Simulation summary

At the r2SCAN+rVV10 level, an O atom (in HO3; bonded to 2 O) of reacted O3 (turned into HO3 (with H from the slab, on Ge)) on H-terminated Ge(100)-(2×1) (one H per dimer atom) (surface coverage 0.78 nm⁻²) (remark: other products may be lower) shows an O-O bond distance of 1.43 Å and a perpendicular height above the outermost heavy atom of the adsorbate-free substrate of 2.2 Å. At the r2SCAN+rVV10 level, a surface O atom (bonded to O and 3 La; 1.4 Å below the adsorbate-free surface's top heavy atom) beside reacted F2 (split into 2 × F (on La)) on hexagonal La₂O₃ with a bare (0001) surface (surface coverage 0.83 nm⁻²) (remark: other products may be lower) shows an O-O bond distance of 1.48 Å, an O-La bond length (min) of 2.42 Å and a longest O–La bond length of 2.53 Å. At the r2SCAN+rVV10 level, an O atom (bonded to O, and to As of the surface) of intact adsorbed O3 on pristine In₀.₅Ga₀.₅As (110) facet (surface coverage 0.69 nm⁻²) (remark: the alloy is an ordered stand-in; at best metastable, as a reacted form is lower) shows an O-O bond distance of 1.44 Å, an adsorbate–surface O–As bond length of 1.85 Å and a perpendicular height above the outermost heavy atom of the adsorbate-free substrate of 0.9 Å. At the r2SCAN+rVV10 level, an O atom (bonded to O and In of the surface) of adsorbed atomic O on bare (111) slab of bixbyite-phase In₂O₃ (surface coverage 0.56 nm⁻²) (remark: a bond of the surface opens) shows an O–O(surface) bond distance of 1.48 Å, an adsorbate–surface O–In bond length of 2.06 Å and a perpendicular height above the outermost heavy atom of the adsorbate-free substrate of 0.8 Å.